crystal; space group; theory; theoretical Eg [eV]
Co₂Pd₂Ni; I4mm; HSE06; 0.00